r2SCAN meta-GGA predicts that MgAg4Zn2 (I4/mmm) has a colour parameter L* of 93, an a* coordinate in CIELAB color space of 0.00, a b* of 0.00 and a chroma (C*_ab) of 0.00. r2SCAN meta-GGA predicts that MgRuGa (Pmmm) has a colour parameter L* of 72, an a* coordinate in CIELAB color space of 1, a b* of 12 and a chroma (C*_ab) of 12. r2SCAN meta-GGA predicts that Ru2MoGe (P4/mmm) has a colour parameter L* of 81, an a* coordinate in CIELAB color space of 2, a b* of 3 and a chroma (C*_ab) of 3. r2SCAN meta-GGA predicts that Rh2CuGa (Fm-3m) has a colour parameter L* of 78, an a* coordinate in CIELAB color space of 0.00, a b* of 1 and a chroma (C*_ab) of 1. r2SCAN meta-GGA gives V3Mo2Pd (P4/mmm) a colour parameter L* of 83, an a* coordinate in CIELAB color space of 2, a b* of 6 and a chroma (C*_ab) of 6. r2SCAN meta-GGA predicts that Ba2HoReO6 (Fm-3m) has a colour parameter L* of 37, an a* coordinate in CIELAB color space of -4, a b* of -12 and a chroma (C*_ab) of 12. r2SCAN meta-GGA predicts that ZrCu2 (I4/mmm) has a colour parameter L* of 78, an a* coordinate in CIELAB color space of 3, a b* of 5 and a chroma (C*_ab) of 6. r2SCAN meta-GGA gives Hf3NiCu2Zn3 (P-62m) a colour parameter L* of 81, an a* coordinate in CIELAB color space of -4, a b* of 1 and a chroma (C*_ab) of 4. r2SCAN meta-GGA predicts that Ni2HfAl (P63/mmc) has a colour parameter L* of 70, an a* coordinate in CIELAB color space of 1, a b* of -4 and a chroma (C*_ab) of 4. r2SCAN meta-GGA gives Sc4AsPSe2 (P2/m) a colour parameter L* of 60, an a* coordinate in CIELAB color space of -1, a b* of -6 and a chroma (C*_ab) of 6. r2SCAN meta-GGA gives Ti3TaGa2C2 (P3m1) a colour parameter L* of 75, an a* coordinate in CIELAB color space of 1, a b* of -1 and a chroma (C*_ab) of 1. r2SCAN meta-GGA gives MgCu4Au (F-43m) a colour parameter L* of 85, an a* coordinate in CIELAB color space of 3, a b* of 5 and a chroma (C*_ab) of 6. r2SCAN meta-GGA predicts that Zr6NiSi2 (P-62m) has a colour parameter L* of 79, an a* coordinate in CIELAB color space of -5, a b* of 5 and a chroma (C*_ab) of 7. r2SCAN meta-GGA gives Sc2MgZn3 (P4/mmm) a colour parameter L* of 80, an a* coordinate in CIELAB color space of 1, a b* of 4 and a chroma (C*_ab) of 4. r2SCAN meta-GGA predicts that Sc5HfN4 (C2/m) has a colour parameter L* of 73, an a* coordinate in CIELAB color space of -2, a b* of 21 and a chroma (C*_ab) of 21. r2SCAN meta-GGA gives La2Cu4InGa3 (P-4m2) a colour parameter L* of 77, an a* coordinate in CIELAB color space of 2, a b* of 4 and a chroma (C*_ab) of 4. r2SCAN meta-GGA gives V2GaC (P63/mmc) a colour parameter L* of 76, an a* coordinate in CIELAB color space of -2, a b* of -1 and a chroma (C*_ab) of 2. r2SCAN meta-GGA gives La2Mg5Ag5 (Pmmm) a colour parameter L* of 85, an a* coordinate in CIELAB color space of 0.00, a b* of 13 and a chroma (C*_ab) of 13. r2SCAN meta-GGA predicts that Sc3Au2Sn3 (P-62m) has a colour parameter L* of 78, an a* coordinate in CIELAB color space of 4, a b* of 1 and a chroma (C*_ab) of 5. r2SCAN meta-GGA predicts that CrFe2Ni (I4/mmm) has a colour parameter L* of 82, an a* coordinate in CIELAB color space of 1, a b* of 0.00 and a chroma (C*_ab) of 1. r2SCAN+rVV10 predicts that CaGaSb (Cmcm) has a colour parameter L* of 73, an a* coordinate in CIELAB color space of -3, a b* of -6 and a chroma (C*_ab) of 7. r2SCAN meta-GGA predicts that Sr2LaAg2 (P4/mbm) has a colour parameter L* of 81, an a* coordinate in CIELAB color space of -3, a b* of 5 and a chroma (C*_ab) of 6. r2SCAN meta-GGA predicts that CuPdTe2 (C2/m) has a colour parameter L* of 80, an a* coordinate in CIELAB color space of -2, a b* of 17 and a chroma (C*_ab) of 17. r2SCAN+rVV10 gives LaPdSb3 (Pbcm) a colour parameter L* of 77, an a* coordinate in CIELAB color space of 1, a b* of 2 and a chroma (C*_ab) of 3. r2SCAN meta-GGA predicts that Nd3Pt7Sb4 (C2/m) has a colour parameter L* of 75, an a* coordinate in CIELAB color space of 1, a b* of -1 and a chroma (C*_ab) of 2. r2SCAN meta-GGA gives YRu2Ge2 (I4/mmm) a colour parameter L* of 72, an a* coordinate in CIELAB color space of 1, a b* of 4 and a chroma (C*_ab) of 4. r2SCAN meta-GGA gives Rh2SnBi (P-6m2) a colour parameter L* of 78, an a* coordinate in CIELAB color space of -1, a b* of 11 and a chroma (C*_ab) of 11. r2SCAN meta-GGA gives NiAuSb4 (P21/c) a colour parameter L* of 85, an a* coordinate in CIELAB color space of -1, a b* of 0.00 and a chroma (C*_ab) of 1. r2SCAN meta-GGA gives Gd3GaO (Pm-3m) a colour parameter L* of 80, an a* coordinate in CIELAB color space of 1, a b* of 6 and a chroma (C*_ab) of 7. r2SCAN meta-GGA gives Ti6MnTe2 (P-62m) a colour parameter L* of 77, an a* coordinate in CIELAB color space of 3, a b* of 1 and a chroma (C*_ab) of 3. r2SCAN meta-GGA predicts that Sr2LaIr9 (R-3m) has a colour parameter L* of 84, an a* coordinate in CIELAB color space of 2, a b* of 3 and a chroma (C*_ab) of 4. r2SCAN meta-GGA gives Zr2Pt2Zn15 (R-3m) a colour parameter L* of 76, an a* coordinate in CIELAB color space of 1, a b* of 7 and a chroma (C*_ab) of 7.